Computed values

[optB88-vdW//r2SCAN+rVV10] amorphous SiO2 surface bearing 4.1 OH groups per nm², (cyclopentadienyl)tris(dimethylamido)hafnium adsorbed on a full inhibitor layer of butyl(dimethylamino)dimethylsilane (bound by SiMe2(nBu)(NMe2) + H* → SiC6H15* + C2H7N; 2.1 per nm²), less one molecule per cell,, lateral cell area: 1.45 nm² (remark: not checked against measurements; one patch of a glass that a learned potential made; the slab has a lower form): molecular adsorption energy (negative if bound) = -1.34 eV
[optB88-vdW//r2SCAN+rVV10] Si(100)-(2×1) with one Si–OH and one Si–H per dimer and all Si–OH sites along the same edge of the row, MoO2Cl2 adsorbed on a full inhibitor layer of (dimethylamino)trimethylsilane (bound by SiMe3(NMe2) + H* → SiC3H9* + C2H7N; 3.4 per nm²), lateral cell area: 1.18 nm² (remark: not checked against measurements): molecular adsorption energy (negative if bound) = -0.44 eV
[optB88-vdW//r2SCAN+rVV10] amorphous Al2O3 surface bearing 7.2 OH groups per nm², pyridine adsorbed, lateral cell area: 1.11 nm² (remark: not checked against measurements; includes a surface proton's move; one patch of a glass that a learned potential made; the slab has a lower form): molecular adsorption energy (negative if bound) = -1.48 eV
[ωB97M-V//r2SCAN+rVV10] amorphous Ta2O5 with 4.7 OH per nm², methoxo(methyl)bis(methylcyclopentadienyl)hafnium adsorbed, 1.27 nm² cell (remark: not checked against measurements; one patch of a glass that a learned potential made; the adsorbed molecule has a nearly broken bond; the slab has a lower form): molecular adsorption energy (negative if bound) = -2.14 eV